DFT results

A surface Ru atom (bonded to 2 H and 9 Ru, and to Hf of the adsorbate; level with the adsorbate-free surface's top heavy atom; one of 2 alike) beside reacted Hf(OEt)4 (turned into C8H21HfO4 (with H from the slab, on Ru)) on H_fcc/Ru(0001) at θ_H = 1 (coverage = 0.63/nm2) was studied in RPBE ΔSCF on r2SCAN+rVV10 geometries (remark: its lab check passed, but had no case like this; other products may be lower), where its Ru 3d5/2 binding energy (referenced to the Fermi level, calibrated to one measured line) equals 279.70 eV and its Ru 3d5/2 relative binding energy (substrate line set to zero) equals -0.29 eV.
Within PBEsol ΔSCF on r2SCAN+rVV10 geometries, a Ru atom (bonded to H and 6 C, and to 2 Si and Ni of the surface) of intact adsorbed RuCp2 on clean (010) face of orthorhombic NiSi (Pnma, shortest axis b) (coverage = 0.89/nm2) (remark: its lab check passed, but had no case like this; the thin slab distorts; the surface is metastable, as it has a lower form; partly dissociated, with a bond stretched by over 18%; its calibration, in a metal, may not carry over; less sure for a transition metal in a compound) is found to have a Ru 3d5/2 binding energy (referenced to the Fermi level, calibrated to one measured line) of 279.99 eV.
Within HSE06 ΔSCF on r2SCAN+rVV10 geometries, a Ru atom (in O3Ru; bonded to 3 O, and to In of the surface) of reacted RuO4 (split into O3Ru (on In and P) and O (on In and P)) on clean InP(110) surface (coverage = 0.68/nm2) (remark: its lab check passed, but had no case like this; its calibration, in a metal, may not carry over; other products may be lower; less sure, as electrons probably drifted into a level that the hole pulls down; less sure for a transition metal in a compound) is found to have an EB(Ru 3d5/2) (adsorbate-free surface E_vac = 0, calibrated to one experimental line) of 286.26 eV.